Calculated properties

Ag<sub>3</sub>IrO<sub>4</sub> (P4<sub>1</sub>22, tetragonal) by r²SCAN → calculated E<sub>g</sub> 0.11 eV
Ba3Sc2O5Br2 (I4/mmm) by r2SCAN+rVV10 → V/N 18.9 Å3/atom
Y<sub>5</sub>PSe<sub>5</sub> (C2/m, monoclinic) by HSE → calculated E<sub>g</sub> 0.00 eV
Ag<sub>5</sub>Zn (P4/mmm, tetragonal) by r²SCAN → average Bader volume of Ag 17.4 Å³, average Bader volume of Zn 13.3 Å³
CsHg2Br (P21/m) by r2SCAN+rVV10 shifted to the HSE06 gap → index of refraction at 589 nm for light polarized perpendicular to the ab-plane 2.33, real part of the refractive index for E ∥ b at 589 nm 3.52, n<sub>a</sub>(589 nm) 4.15
Ba<sub>2</sub>Ag<sub>3</sub>AuZn<sub>4</sub> (P-4m2, tetragonal) by r²SCAN → wavelength at the reflectance minimum 630 nm, reflectance at the dip 65 %
NiPt<sub>9</sub>Sn<sub>2</sub> (P4/mmm, tetragonal) by r2SCAN + spin-orbit coupling → magnetocrystalline anisotropy K 1.32 MJ/m³, magnetocrystalline energy 1.6 meV per magnetic atom, spin-only saturation magnetization μ₀M_s 0.14 T
NbZn<sub>2</sub>Ga (P4/mmm, tetragonal) by r²SCAN → magnitude of C<sub>Q</sub>(Zn) 18.5 MHz, max. NQR freq. (Zn) 5.41 MHz, principal EFG component V<sub>zz</sub> at the Ga site 9.80 ×10²¹ V/m², Ga-site field-gradient asymmetry parameter 0.00, magnitude of C<sub>Q</sub>(Ga) 40.5 MHz, max. NQR freq. (Ga) 20.3 MHz